{"compound": "cubic intermetallic Pd₃In₇", "space_group": "No. 229", "method": "DFT-r2SCAN", "net spin moment [μB/atom]": 0.00}
{"compound": "cubic intermetallic MgTiPt₆", "space_group": "No. 225", "method": "DFT-r2SCAN", "net spin moment [μB/atom]": 0.00}
{"compound": "orthorhombic intermetallic TaNi₂Pd", "space_group": "No. 59", "method": "DFT-r2SCAN", "net spin moment [μB/atom]": 0.00}
{"compound": "tetragonal intermetallic Co₃CuGa₄", "space_group": "No. 123", "method": "r2SCAN+rVV10", "net spin moment [μB/atom]": 0.00}
{"compound": "tetragonal GeSi₉", "space_group": "No. 82", "method": "DFT-r2SCAN", "net spin moment [μB/atom]": 0.00}
{"compound": "trigonal copper beryllium telluride CuBeTe₂", "space_group": "No. 164", "method": "optB86b-vdW", "net spin moment [μB/atom]": 0.00}
{"compound": "tetragonal yttrium zirconium nitride Y₁₇Zr₂N₂₁", "space_group": "No. 123", "method": "DFT-r2SCAN", "net spin moment [μB/atom]": 0.00}
{"compound": "Nb4SiSe8", "space_group": "P63mc", "method": "r2SCAN+rVV10", "net spin moment [μB/atom]": 0.00}
{"compound": "monoclinic indium aluminum nitride In₂AlN₃", "space_group": "No. 9", "method": "r2SCAN+rVV10", "net spin moment [μB/atom]": 0.00}
{"compound": "orthorhombic silver zinc fluoride Ag₂ZnF₄", "space_group": "No. 55", "method": "DFT-PBEsol", "net spin moment [μB/atom]": 0.00}
{"compound": "hexagonal rubidium lithium oxide RbLiO", "space_group": "No. 194", "method": "DFT-HSE06", "net spin moment [μB/atom]": 0.00}
{"compound": "orthorhombic strontium beryllium titanium oxide Sr₂BeTiO₅", "space_group": "No. 74", "method": "DFT-r2SCAN", "net spin moment [μB/atom]": 0.00}